First-principles data

[HSE06] IrGe₄ [P3₁21], r2SCAN structure: ρ₀λ product along a (constant mean free path approximation) = 126 ×10⁻¹⁶ Ω m², (ρ₀λ)_c, constant mean free path = 23.4 ×10⁻¹⁶ Ω m², ρλ (constant λ, from direction-averaged σ) = 51.1 ×10⁻¹⁶ Ω m²
[r2SCAN] PdCu4 [P42/m], r2SCAN structure: ρ₀λ product along a (constant mean free path approximation) = 10.6 ×10⁻¹⁶ Ω m², (ρ₀λ)_c, constant mean free path = 8.69 ×10⁻¹⁶ Ω m², ρλ (constant λ, from direction-averaged σ) = 9.86 ×10⁻¹⁶ Ω m²